amorphous InGaZnO4 (cooled at 3 K/ps), Zn atom (bonded to 4 O at 1.95 to 2.07 Å), defect-free, quenched sample 2 by HSE06 on r2SCAN geometries (remark: such values missed their lab check; a learned potential made the glass) → ⁶⁷Zn NMR quadrupolar coupling parameter C_Q -20.3 MHz
amorphous In-Ga-Zn-O (In:Ga:Zn = 1:1:4), Zn atom (bonded to 4 O; 3.73 Å from the defect) at an O vacancy (charge +2; the missing O was bonded to 1 Ga and 3 Zn; nearest metals Zn at 1.8 Å, Zn at 2.3 Å, Zn at 2.3 Å, Ga at 2.3 Å and Ga at 3.2 Å) by HSE06 on r2SCAN geometries (remark: such values missed their lab check; a learned potential made the glass; includes a lasting rearrangement of the glass; the sign means little, as η is near 1) → ⁶⁷Zn NMR quadrupolar coupling parameter C_Q -22.1 MHz
amorphous In-Ga-Zn-O (In:Ga:Zn = 1:1:2), Zn atom (bonded to 4 O; 3.22 Å from the defect) at interstitial H (charge +1; as a hydroxyl; nearest metals Ga at 2.4 Å, Zn at 2.5 Å, Zn at 2.6 Å, Zn at 2.8 Å and Ga at 2.9 Å) by r2SCAN (remark: such values missed their lab check; a learned potential made the glass; the sign means little, as η is near 1) → ⁶⁷Zn NMR quadrupolar coupling parameter C_Q -15.5 MHz, quadrupole asymmetry parameter η 0.98
amorphous In-Ga-Zn oxide (In:Ga:Zn = 4:2:3), Zn atom (with a share of the trapped electrons; neighbours O at 1.96, 2.02 and 2.04 Å; nearest metal In at 2.63 Å; 2.3 Å from the defect) at interstitial H (charge -1; as a hydroxyl; nearest metals Zn at 2.3 Å, Zn at 2.3 Å, Zn at 2.5 Å, In at 2.7 Å and In at 3.1 Å) by LAK on r2SCAN geometries (remark: such values missed their lab check; a learned potential made the glass; it may ionize in a larger cell; metals trap two of the electrons, and in HSE06 such forms are almost never as stable as charge +1) → ⁶⁷Zn NMR quadrupolar coupling parameter C_Q 9.7 MHz, quadrupole asymmetry parameter η 0.44